First-principles data

Within r2SCAN+rVV10, C10H9Mo2N3O8 [P-1] is found to have an average electron effective mass of 5.50 m0.

Within r2SCAN+rVV10, Mg$_{2}$Sn$_{2}$As$_{3}$P [C2] is found to have an average electron effective mass of 0.12 m0.

Within r2SCAN+rVV10, C$_{15}$H$_{22}$O [P2$_{1}$] is found to have an average electron effective mass of 26.00 m0.

Within DFT (r2SCAN), Ac2SbH3 [C2/m] is found to have an average electron effective mass of 0.46 m0.

Within r2SCAN+rVV10, monoclinic CdPbI2Br2 [C2/m] is found to have an average electron effective mass of 0.55 m0.

Within r2SCAN+rVV10, SrSnSe$_{2}$ [Cm] is found to have an average electron effective mass of 0.20 m0.

RaAm(PO$_{4}$)$_{2}$ [C2/c] was studied in DFT (r2SCAN), where its average electron effective mass equals 5.80 m0.

Within r2SCAN+rVV10, C$_{17}$H$_{19}$ClO [P$\bar{1}$] is found to have an average electron effective mass of 6.20 m0.

Li$_{6}$GeO$_{4}$Br$_{2}$ [F$\bar{4}$3m] was studied in DFT (r2SCAN), where its average electron effective mass equals 0.48 m0.

V2OF5 [P1] was studied in r2SCAN+U, where its average electron effective mass equals 11.00 m0.

Rb$_{2}$CrMoN$_{4}$ [R3] was studied in DFT (r2SCAN), where its average electron effective mass equals 0.66 m0.

RbHg$_{2}$MnCl$_{8}$ [P$\bar{1}$] was studied in r2SCAN+U+rVV10, where its average electron effective mass equals 6.80 m0.

GaNbF$_{6}$ [R$\bar{3}$] was studied in DFT (r2SCAN), where its average electron effective mass equals 7.10 m0.

Within r2SCAN+U, Na$_{2}$Li$_{3}$CoO$_{4}$ [Pnnm] is found to have an average electron effective mass of 48.00 m0.

Cm$_{2}$SiCl$_{2}$ [P$\bar{3}$m1] was studied in r2SCAN+rVV10, where its average electron effective mass equals 0.31 m0.

Within DFT (r2SCAN), germanium dioxide [P1] is found to have an average electron effective mass of 0.48 m0.

MgMnPa$_{2}$O$_{8}$ [C2] was studied in DFT (r2SCAN), where its average electron effective mass equals 4.60 m0.

Within DFT (r2SCAN), Cs$_{3}$Mn$_{2}$H$_{9}$ [P6$_{3}$/mmc] is found to have an average electron effective mass of 4.30 m0.

carbon disulfide [Cmce] was studied in r2SCAN+rVV10, where its average electron effective mass equals 1.40 m0.

CsKSiSe2S [C2/m] was studied in r2SCAN+rVV10, where its average electron effective mass equals 1.10 m0.

C$_{11}$H$_{10}$N$_{2}$O$_{2}$ [Cc] was studied in r2SCAN+rVV10, where its average electron effective mass equals 8.40 m0.

Within DFT (r2SCAN), K2TeO2F4 [I4/m] is found to have an average electron effective mass of 0.94 m0.

Cs6Te2Se [Immm] was studied in r2SCAN+rVV10, where its average electron effective mass equals 0.34 m0.

In the lab, PbS (Fm-3m) shows an electron mass of 0.16 m_e (300 K, n-type, 1-17e17 cm-3, apparent Faraday mass assuming spherical energy surfaces, Faraday rotation). galena (lead sulfide) was studied in HSE06+SOC, where its average electron effective mass equals 0.11 m0.

Cs$_{3}$Pb$_{2}$Cl$_{4}$F$_{3}$ [Imm2] was studied in r2SCAN+rVV10, where its average electron effective mass equals 0.56 m0.

Na$_{3}$Nd$_{2}$TmTe$_{6}$ [C2/m] was studied in r2SCAN+rVV10, where its average electron effective mass equals 0.45 m0.

MgAl$_{6}$O$_{10}$ [Cm] was studied in DFT (r2SCAN), where its average electron effective mass equals 0.54 m0.

C$_{15}$H$_{17}$CuN$_{5}$O [P2$_{1}$] was studied in r2SCAN+rVV10, where its average electron effective mass equals 7.90 m0.

Within DFT (r2SCAN), K$_{3}$Mg$_{2}$H$_{7}$ [I4/mmm] is found to have an average electron effective mass of 0.72 m0.

perovskite samarium scandate was studied in DFT (r2SCAN), where its average electron effective mass equals 2.30 m0.

CsNiScBr6 [P312] was studied in r2SCAN+U+rVV10, where its average electron effective mass equals 23.00 m0.

Within DFT (r2SCAN), KPH$_{2}$S$_{4}$ [I222] is found to have an average electron effective mass of 0.90 m0.